First-principles data

silanol-terminated SiO2 (α-cristobalite, (101) face) with 4.9 single ≡Si–OH sites per nm², F atom (bonded to P; one of 5 alike) of intact adsorbed PF5, surface coverage 0.61 nm⁻² / r²SCAN ΔSCF on r²SCAN+rVV10 geometries (remark: not checked against measurements; at best metastable, as a reacted form is lower) / core-level F 1s binding-energy shift (relative to F bonded to P in gaseous PF5, 1.54 Å from its heavy neighbour): -2.19 eV / initial-state part of the F 1s shift (relative to F bonded to P in gaseous PF5, 1.54 Å from its heavy neighbour): -1.60 eV / final-state (screening) part of the F 1s shift (relative to F bonded to P in gaseous PF5, 1.54 Å from its heavy neighbour): -0.59 eV
hydroxylated monoclinic HfO2(-111), with 2.3 terminal OH and 2.3 bridging OH per nm², F atom (bonded to C; one of 3 alike) of intact adsorbed CF3COOH, coverage 0.76 per nm² / PBEsol ΔSCF on r²SCAN+rVV10 geometries (remark: not checked against measurements; at best metastable, as a reacted form is lower; a bond of the surface opens) / core-level F 1s binding-energy shift (relative to F bonded to C in gaseous CF3COOH): -1.89 eV
non-crystalline Al2O3 carrying 7.2 fluorine atoms per nm² of surface, F atom (bonded to C; one of 2 alike) of intact adsorbed CHF3, surface coverage 0.90 nm⁻² / HSE06 ΔSCF on r²SCAN+rVV10 geometries (remark: not checked against measurements; one small patch, and a learned potential made the glass; the surface is metastable, as it has a lower form) / core-level F 1s binding-energy shift (relative to F bonded to C in gaseous CHF3): 0.75 eV
uncovered (0001) face of ruthenium, F atom (in F3S; bonded to S; F-S 1.69 Å) of reacted SF4 (split into F3S (on Ru) and F (on Ru)), surface coverage 0.99 nm⁻² / RPBE ΔSCF on r²SCAN+rVV10 geometries (remark: not checked against measurements; other products may be lower) / core-level F 1s binding-energy shift (relative to F bonded to S in gaseous SF4, the mean over its unlike such atoms, after adding the adsorbate-free surface's work function): -5.17 eV